{"compound": "hexagonal Hf3PtAl3Si2", "space_group": "P-62m", "method": "r²SCAN", "position of the reflectivity dip [nm]": 440, "reflectance at the dip [%]": 44}
{"compound": "LiNi2Sn", "space_group": "Fm-3m", "method": "r²SCAN", "position of the reflectivity dip [nm]": 450, "reflectance at the dip [%]": 36}